Calculated properties

orthorhombic Ta₂WMo₂(0 1 0) surface (Fmmm), 6.9 Å film by DFT-PBEsol => vacuum work function 4.8 eV
monoclinic Sn₂BiSb₃Te₈ (Pm), atomically thin sheet, 2 layers by rev-vdW-DF2 => electron band mass 0.10 m0
Mg2TiGeO6 (R3), neutral Mg-on-Ti antisite, 40-atom cell by DFT-PBE => net magnetic moment of the simulation cell (spin only) 1.999 μB, largest single-site spin moment (m_max) 0.175 μB
trigonal Sn₄CuAu₃ (P-3m1) by PET-MAD-S 1.6 (machine-learned potential) => shear modulus (VRH average) 21.98 GPa, VRH Young's modulus 60.42 GPa, highest Gamma-point phonon wavenumber of the calculated cell 206.1 cm^-1, Voigt-Reuss-Hill Poisson ratio ν_VRH 0.374, polycrystalline longitudinal sound velocity 3.195 km s⁻¹, polycrystalline shear wave velocity 1.432 km s⁻¹
orthorhombic Na₂Mg₂SbAs (Pmma), Te replacing Sb, 1 in 4 by HSE06+D3(BJ) => calculated largest gap near E_F 1.613 eV, calculated HOMO-LUMO energy gap ΔE_HL 0.000 eV
Mg2AsI (P3m1), (11-20) surface, 8.2 Å film by DFT-PBE (remark: doubtful: it includes the strain energy of another functional's geometry) => surface energy 0.4 J m-2
cubic AgPd₃ (Pm-3m) by DFT-PBE => cell volume per atom 16 Å³ per atom
orthorhombic ordered Ga₀.₅Al₀.₅P(0 1 0) surface (Pmc2₁), 20.2 Å film by DFT-r2SCAN => ionization potential (IP) 5.7 eV